First-principles data

* In in I4/mmm: r²SCAN (remark: doubtful: it relaxed to a cell whose proportions differ from the given one's by over 8%) near-Fermi-level density of states (DOS, window half-width ≈ 0.2 eV) 0.465 states/eV per atom, average v_F 15.02 10⁵ m/s, C11 33.93 GPa, C12 48.06 GPa, C13 38.65 GPa, C33 45.29 GPa [lab value: C11 = 45.35 GPa (tetragonal, single crystal, 300 K, adiabatic), C12 = 39.5 GPa (single crystal, 293 K), C13 = 41 GPa (tetragonal, In type), C33 = 44.4 GPa (single crystal, 293 K)]
* ordered Ge1.5Si0.5C in P3m1: rev-vdW-DF2 mean atomic volume 15 Å3/atom
* MnCsGeO4 in Pna21: PBE+U formation energy -2.0 eV atom⁻¹
* Li7BiO6 in R3: GGA-PBEsol mean atomic volume 10 Å3/atom
* GaAlIn4As2Sb4 in Cm, (010) in-plane biaxial strain of -1%: GGA-PBEsol theoretical band gap E_g 0.0 eV
* thallium chloride in Cmcm, (100) plane strained biaxially by +1%, remaining dimensions unchanged: GGA-PBE m_h* (harmonic average over directions) 0.472 m0 [lab value: unstrained TlCl (Pm-3m): hole mass = 0.98 m_e (along perpendicular to [100], polaron mass, X point, perpendicular to 100, cyclotron resonance)]
* white tin (tin): PBE+D2 near-Fermi-level density of states (DOS, window half-width ≈ 0.2 eV) 0.468 states/eV per atom, average v_F 12.60 10⁵ m/s
* Pb4Pt in Ccce: LDA near-Fermi-level density of states (DOS, window half-width ≈ 0.2 eV) 0.390 states/eV per atom
* PbSiGe2 in Cm: PET-OMat-S (machine-learned potential) bulk modulus 49 GPa
* Al2Ga4P5As in Cm: GFN1-xTB (tight binding) mean atomic volume 22 Å3/atom
* Sn2Sb2O5 in P-3m1, constrained to the Ge2Sb2O5 lattice: r²SCAN+rVV10 D(E_F) 0.120 states/eV per atom
* Co3GeSnS2 in R-3m, FM state: LDA (remark: doubtful: it includes the strain energy of another functional's geometry) formation energy -0.5 eV atom⁻¹
* germanium selenide, 2D sheet, biaxial in-plane strain ε = -1%: PW91 minimum optical phonon frequency ω_min at the Γ point (imaginary modes negative) 72.28 1/cm
* MnRb2Se2 in Ibam, shear strain of +3.6% between the [010] and [100] directions: GGA-PBE mean nearest-neighbour distance 2.948 Å, minimum distance from Rb to its nearest neighbors 3.492 Å, distance from rubidium to the furthest atom in its first coordination sphere 4.155 Å
* Cu4PbP10 in R3m: PET-MAD-S 1.6 (machine-learned potential) formation energy -0.2 eV atom⁻¹
* Al2CuAg in P4mm: GGA-PBEsol mean atomic volume 15 Å3/atom